Calculated properties

gallium nitride (GaN), complex formed by a phosphorus-on-nitrogen substitution and hydrogen in an interstitial position, spin state with total moment 1 μB for defect charge 0 and 0 μB for defect charge -1, metastable form of the defect at charge -1 by HISS (remark: one charge is never the lowest (negative U); such values missed their lab check) -> full width at half maximum of the emission band at 0 K for hole capture at charge -1 0.48 eV
a single Sn adatom on Mg(0001) by transition-state theory on RPBE (remark: the same calculation in r2SCAN+rVV10 missed its lab check on barriers; the prefactor is assumed, and may be tenfold off; only a scale, as the barrier is under 3 kT) -> hop frequency per pathway in the easiest direction at 25 °C 9.6e+11 s⁻¹, hop frequency per pathway in the easiest direction at 100 °C 1.7e+12 s⁻¹, hop frequency per pathway in the easiest direction at 250 °C 3.8e+12 s⁻¹, hop frequency per pathway in the easiest direction at 400 °C 6.1e+12 s⁻¹
amorphous In-Ga-Zn-O (In:Ga:Zn = 5:1:3), O atom (bonded to 2 In and 2 Zn; 3.85 Å from the defect) at an O vacancy holding two H (charge +2; as one H on metal and a hydroxyl; the missing O was bonded to 2 In and 2 Zn; nearest metals In at 1.9 Å, Zn at 2.1 Å, Zn at 2.2 Å, In at 2.6 Å and Zn at 3.7 Å) by DFT-r2SCAN (remark: not checked against measurements; a learned potential made the glass; without the cell's charged background, about 0.2 eV higher per unit of positive charge; with the core hole its sign may differ) -> initial-state chemical shift of the O 1s binding energy from its mean in the defect-free film -0.20 eV, initial-state ΔBE(O 1s) vs. the same atom without the defect 0.07 eV
Ge(110) surface with all other surface sites capped by H, reaction CH3* + H* → CH4(g) (recombinative desorption) at two top atoms that face each other across a trough (Ge-CH3 and Sn-H), 1.36 nm² slab cell by RPBE//r²SCAN+rVV10 (remark: r2SCAN+rVV10 missed its lab check on barriers) -> activation energy relative to the initial point of the path 1.88 eV, Ea,rev (from adsorbed products) 1.64 eV
amorphous gallium zinc oxide with an atomic Ga:Zn ratio of 1:5, Zn atom (bonded to 4 O; 3.93 Å from the defect) at interstitial H (charge +1; as a hydroxyl; nearest metals Zn at 2.4 Å, Zn at 2.5 Å, Zn at 2.6 Å, Zn at 2.8 Å and Zn at 2.8 Å) by HSE06 on r²SCAN geometries (remark: such values missed their lab check; a learned potential made the glass) -> ⁶⁷Zn C_Q 22.9 MHz
molybdenum disilicide (MoSi2) [I4/mmm], zirconium diffusion via vacancies, on the Mo sublattice, in a pair with one Mo vacancy by DFT-r2SCAN (remark: this method missed its lab check; may not be converged with the cell's size; an upper bound) -> Ea for diffusion at constant cv 6.02 eV
SiHCl3 adsorbed on Si-terminated CoSi2(111) precovered with 0.7 iPr-dad per nm², 1.49 nm² cell, iPr-dad: 1,4-diisopropyl-1,4-diazabutadiene by rev-vdW-DF2 -> net atoms-in-molecules (AIM) charge of the adsorbate -0.07 e, work-function difference between the surface with and without the adsorbate 0.24 eV, highest adsorbate normal-mode frequency (harmonic approximation) 2218 cm⁻¹
Ru(0001) (clean), band of the C-C stretch of CH3 bonded to C (the 2nd highest in wavenumber of 3 such; 2 modes per cell) at the reacting site after the step Cu(acac)2 → Cu(acac)* + acac*, lateral cell size 1.0 nm² by r²SCAN+rVV10 (remark: such values missed their lab check in r2SCAN+rVV10; the product may have lower forms) -> harmonic freq. (intensity-weighted avg.) 900 cm⁻¹, harmonic wavenumber with deuterium substituted for hydrogen 796 cm⁻¹
polar orthorhombic (Pca21) Hf0.5Zr0.5O2 with Si on 3.12% of the cation sites and uncompensated vacancies on 3.12% of the O sites, stress-free, one quasi-random Zr16Hf15SiO62 cell, uniform polarization reversal through the tetragonal structure by DFT-r2SCAN (remark: the same calculation in r2SCAN+rVV10 missed its lab check; real films switch at far lower fields) -> homogeneous-switching coercive field from the path's steepest slope, forward 8.0 MV/cm, backward intrinsic coercive field (maximum-slope estimate from the switching path) 4.5 MV/cm
amorphous In-Ga-Zn-O (In:Ga:Zn = 2:1:3), Zn atom (bonded to 4 O; to 5 O without the defect; 2.74 Å from the defect) at interstitial H (charge -1; as a hydroxyl; nearest metals Ga at 2.3 Å, In at 2.7 Å, Zn at 2.7 Å, In at 2.9 Å and In at 3.0 Å) by DFT-r2SCAN (remark: such values missed their lab check; a learned potential made the glass; the structure isn't a minimum in HSE06; it may ionize in a larger cell; metals trap two of the electrons, and in HSE06 such forms are almost never as stable as charge +1) -> ⁶⁷Zn C_Q -7.9 MHz, η (EFG) 0.62
gaseous W(CO)4(NH3), name: amminetetracarbonyltungsten by binary-encounter-Bethe (BEB) theory on G0W0 levels//ωB97X-D3(BJ) (remark: not checked against measurements) -> maximum total EI cross section 22.9 Å², incident electron energy at maximum ionization cross section 80 eV
hydroxylated anatase TiO2(001), OH_t density = 4.7 nm⁻² (t = terminal), reaction O-TiCl3* + H2O → O-TiCl2(OH)* + HCl (co-reactant's ligand exchange; following O-H* + TiCl4 → O-TiCl3* + HCl; the grafted Ti is bonded to one O and one OH of the surface), 1.28 nm² slab cell by ωB97M-V//r²SCAN+rVV10 (remark: not checked against measurements) -> energy change from the separated reactants to the separated products, at the energetically preferred site found -0.43 eV
V- and N-doped o-ZrO2 (Pca2₁), V on 3.12% of cation sites and N on 1.56% of anion sites, 0 GPa, one Zr31VO63N quasirandom supercell, spatially uniform +P to −P switching, cross-plane oxygen motion through Pbcm by DFT-PBEsol (remark: not checked against measurements) -> ΔEsw (switching barrier) 129.4 meV per formula unit, energy of the polarization-reversed state with respect to the starting state, for a fixed dopant arrangement 0.1 meV per formula unit, spontaneous polarization Ps (half the switched charge along c) 68.8 μC/cm²
silicon (Si), complex formed by fluorine in an interstitial position and oxygen in an interstitial position, net spin moment: 0 μB for charge +1, 1 μB for charge 0 by DFT-HSE06 (remark: one charge is never the lowest (negative U)) -> (+1/0) charge transition level above the VBM 1.06 eV, (+1/0) charge transition level below the CBM 0.08 eV
Au (111) surface, no adsorbates, etch step CH3F(g) → CH3 (on 1 Au) + F (on 2 Au) (CH3F breaking its C-F bond), lateral cell area of 1.16 nm² by r²SCAN+rVV10 -> ZPE correction to the adsorption energy before reaction 0.01 eV, zero-point contribution to the reaction energy, referenced to the separated reactants and taken to the product -0.07 eV
amorphous Al2O3/amorphous In3GaZn2O8 heterostructure, O atom (bonded to 1 Zn at 1.90 Å and 2 In at 1.99 to 2.08 Å; 2.9 Å from the defect's centre; 1.5 Å into the amorphous In3GaZn2O8 from the interface) at an O vacancy with added 2 H (charge +4; 2.3 Å into the amorphous In3GaZn2O8 from the interface) in a stack by r²SCAN ΔSCF on HSE06 geometries (remark: atoms' shifts narrowly missed their lab check; one small model of the interface; includes a wider rearrangement of the stack; an unsure alignment; the passivant doesn't stay bonded at the defect; the defect has rebonded away from its first site) -> oxygen 1s binding energy minus its average over the interior of the amorphous In3GaZn2O8 lacking the defect -0.02 eV
cubic yttrium oxide [Ia-3], complex formed by a nitrogen-on-oxygen substitution and a vacant oxygen site, charge 0, C1 symmetry, local vibrational mode: the only one, mainly a stretch of Y-N by RPBE at r²SCAN's lattice (remark: its lab check passed, but had no case like this; may lie within the host's longitudinal optical band) -> ω_harm 639 cm⁻¹
SiH3SiH2 adsorption on NiSi(111) terminated by both Ni and Si, bearing 1.9 preadsorbed ethylcyclopentadienyl ligands per nm², simulation cell of 1.54 nm² in the surface plane by rev-vdW-DF2 (remark: this method missed its lab check on clean surfaces) -> ΔEf [SiH4(g)/H2(g) reference] -1.03 eV
Ta(CH3)3Cl2(a) → Ta(CH3)2Cl2(a) + CH3(a) on Si-terminated TaSi2(10-12) with 3.9 adsorbed N(CH3)2 per nm², simulation cell of 1.53 nm² in the surface plane by harmonic transition-state theory on RPBE//rev-vdW-DF2 (remark: the layer rearranges into a higher form than its reference, and a lower one may exist; getting through the layer probably has a higher barrier; may be too fast, as any rise to the separated fragments isn't counted) -> common logarithm of the reaction probability per surface collision from the gas phase at 300 °C, layer blocking not included -54.7
gaseous GaCl(OH2), name: aquachlorogallium by G0W0@ωB97X-D3(BJ)//ωB97X-D3(BJ) -> negative of the energy of occupied level 1 relative to vacuum, counted from the highest, degenerate levels grouped 9.3 eV
clean (110) surface of GaAs, surface As atom (bonded to 3 Ga, and to Ti of the adsorbate; 0.3 Å below the adsorbate-free surface's top heavy atom) beside the adsorbed product of the step TiCl4 → TiCl3* + Cl*, θ = 0.74 nm⁻² by r²SCAN+rVV10 (remark: the product may have lower forms) -> minimum bond distance r_min(As–Ga) 2.47 angstrom, longest As–Ga bond length 2.59 angstrom, d(As–Ti_ads) 2.46 angstrom
W(110) (clean surface), N atom (bonded to 2 C and Ta, and to W of the surface; one of 3 alike) of intact adsorbed Ta(NMe2)5, θ = 0.88 nm⁻² by RPBE ΔSCF on r²SCAN+rVV10 geometries (remark: not checked against measurements; partly dissociated, with a bond stretched by over 18%; at best metastable, as a reacted form is lower) -> core-level N 1s binding-energy shift (relative to N bonded to 2 C and Ta in gaseous Ta(NMe2)5, a mean over 5 such atoms, after adding the adsorbate-free surface's work function) 0.41 eV
w-Al0.67Sc0.33N(0001) capacitor (Mo(110) electrodes, shorted, V = 0), 8 cation planes thick, ordered alloy with zigzag chains of the rarer cation, bcc Mo strained to fit the film, abrupt single-domain model, with Hf in place of all the outermost cations at its top interface by LDA on r²SCAN+rVV10 geometries (remark: not checked against measurements) -> Δ[(φn,top + φn,bottom)/2] between polarization states (up − down) -0.24 eV, [E(P↑) − E(P↓)]/A -1.02 J/m2
m-phase HfO2 (P21/c) containing magnesium at 6.25% and niobium at 12.5% of all cations, fully relaxed, single Hf26Nb4Mg2O64 SQS by DFT-HSE06 (remark: not checked against measurements) -> average ion-clamped dielectric constant ε∞ 4.38
TaN [P-62m], interstitial C, most stable site, C takes a site of N and pushes that atom out, C next to 5 Ta, host N displaced off the lattice sites, C taken from diamond by DFT-r2SCAN (remark: not checked against measurements; the lowest interstitial has a host atom off its site, which may take a high barrier to reach; in the undisturbed crystal it would dissolve less, bind to vacancies much more strongly and perhaps move faster) -> solution energy E_sol excluding zero-point energy 1.97 eV
dangling bond on a Ga atom back-bonded to two As and one O, near the interface between Al2O3 and In0.5Ga0.5As(001) terminated by cations, 0.5 Å into the In0.5Ga0.5As from interface 2, the lower cation-terminated (001) face of In0.5Ga0.5As against Al2O3, total charge 0, reaction: Ga• + H2S → Ga-SH + H by HISS (remark: one path at one site in one model; the dangling bond's spin starts on another atom; the released atom ends up bonded, not free; not checked against measurements) -> initial-state energy on the reaction path, measured from the bare neutral dangling bond and isolated H2S -0.06 eV, transition-state energy, ETS, with the bare neutral dangling bond and H2S in the gas phase as the energy zero 0.96 eV, FS energy referenced to the separated reactants, neutral dangling bond and gas-phase H2S 0.89 eV
reactant complex of the gas-phase abstraction Si(CH3)3(N(CH3)2) + Cl → Si(CH3)3(N(CH2)(CH3)) + HCl, in the doublet electronic state by ωB97M-V//ωB97X-D3(BJ) (remark: not checked against measurements) -> ΔH(298 K) relative to separated reactants -96.3 kJ mol⁻¹
monoclinic zirconia [P2_1/c], complex formed by a lanthanum-on-zirconium substitution and hydrogen in an interstitial position, charge 0, atom: O with 2 Zr at 1.99 to 2.10 Å and 1 La at 2.25 Å, 2.3 Å from the defect by HSE06 ΔSCF on r²SCAN geometries (remark: such values missed their lab check) -> ΔEB(O 1s) relative to the same site in the perfect lattice -0.36 eV, O 1s BE shift referenced to the mean over O sites in the pristine host -0.61 eV
isolated H2 molecule on an unsupported 1H-MoS2 monolayer containing a one-ring hole (three Mo columns and three S columns removed) by r²SCAN+rVV10 (remark: r2SCAN+rVV10 missed its lab check on the few such cases measured; the empty sheet may be in a higher spin state; one such state, which may not be the lowest) -> ΔE_chem vs free gas -0.69 eV
hexagonal lanthanum oxide, complex formed by a fluorine-on-oxygen substitution and a zirconium-on-lanthanum substitution, lowest-energy configuration for each charge state by DD-r²SCAN (remark: not checked against measurements) -> lowest of the three principal elastic dipole components, charge +2, Fermi level pinned to the VBM (positive = lattice dilation) -7.5 eV, intermediate principal component of the defect elastic dipole in charge state +2, Fermi energy at the valence-band maximum, positive for a defect that expands the host -4.2 eV, largest principal value of the elastic dipole tensor in charge state +2 with the Fermi level at the VBM (positive for lattice expansion) -0.1 eV
o-hafnium oxide [Pca2_1], complex formed by an yttrium-on-hafnium substitution and hydrogen in an interstitial position, charge -1, spin 1/2, about C1 symmetry, nucleus: Y with 7 O at 2.19 to 2.36 Å and 1 H at 2.39 Å, part of the defect, 2.39 Å from the atom with the most spin by r²SCAN on HSE06 geometries (remark: this charge is never the stable one; the electron may be partly the host's own) -> spin density integrated over the atom's Voronoi cell -0.004 electrons
near-interface oxygen interstitial in a-HfO2/ML-WSe2, 0.2 Å into the monolayer WSe2 from interface 1, bonded to 1 Hf + 1 Se at charge 0, bonded to 3 Hf at charge -2, Fermi level at the VBM of monolayer WSe2, against O2 molecules by r²SCAN+rVV10 (remark: one site in one model; the defect moves or rebonds away from this site; not converged with the cell's size; its depth differs with its charge; not checked against measurements) -> formation energy of the -2 charge state -1.80 eV